DFT results

Mg2Re2Te5 (space group R-3) by DFT (r2SCAN) => elastic shear modulus 10 GPa, elastic modulus 25 GPa
Ta6C3N (space group R-3) by DFT (r2SCAN) => D_calc 14.91 g cm⁻³, ΔE vs. competing phases 79 meV per atom, cohesive energy (E_coh) 8.25 eV per atom, total density of states (TDOS) at EF 0.45 per eV per atom
VO₂F (space group Pmmn, orthorhombic) by r²SCAN+rVV10 => magnetic moment 0.00 Bohr magnetons per atom
MgSi8C8 (space group R-3m) by hybrid DFT (HSE06) => p-type Fermi surface complexity factor calculated with the HSE06 hybrid functional 1.9, smallest principal hole effective mass (HSE06) 0.42 m0, HSE06 hole effective mass along the heaviest direction 2.50 m0, smallest HSE06 direct gap between the top two valence bands near the band edge 0.56 eV, assured HSE06 complexity factor for holes 1.9, assured hole density-of-states effective mass (HSE06) 1.43 m0